Simulation summary

[harmonic transition-state theory on rev-vdW-DF2] the reaction BHOC(CH3)(CHC(CH3)(O))* → acac* + BH* on Rh(100), acac: acetylacetonate (remark: this method missed its lab check on barriers; a bond is so stretched that an adsorbate may be little more than its pieces; a lower path, on which other bonds change too, may exist; the barrier may be far too high, as the path may not begin at the reactant's lowest pose; further bonds break past the saddle): log10 k_fwd (s⁻¹) at 200 °C = 4.3, log10 k_fwd (s⁻¹) at 300 °C = 6.0, log10 k_fwd (s⁻¹) at 400 °C = 7.2
[hybrid DFT (HSE06)] cubic diamond (carbon), Be–As defect pair (Be_C–As_C), q = 0, S = 1/2, approximately C_3v symmetry: total net spin on arsenic atoms = 0.23 electrons, total net spin on beryllium atoms = 0.13 electrons, total net spin on carbon atoms = 0.64 electrons